Computed values

[B2GP-PLYP-D3(BJ)//ωB97X-D3(BJ)] gas-phase dissociative electron attachment e⁻ + HfH(NMe2)2 → Hf(NMe2)2 + H⁻ (remark: not checked against measurements): thermochemical threshold energy at 0 K = 2.40 eV